DFT results

At the HSE06 + spin-orbit coupling level, holes in CuInZrSe2S in Cmcm shows a peak relaxation-time-normalized power factor at 300 K with S at least 100 μV K⁻¹ in absolute value of 7.1 ×10¹⁰ W/(m K² s).
At the r2SCAN + spin-orbit coupling level, free holes in ZnZrO$_{3}$ in #167 shows a peak relaxation-time-normalized power factor at 300 K of 21 ×10¹⁰ W/(m K² s), a peak relaxation-time-normalized power factor at 600 K of 51 ×10¹⁰ W/(m K² s) and a peak relaxation-time-normalized power factor at 900 K of 67 ×10¹⁰ W/(m K² s).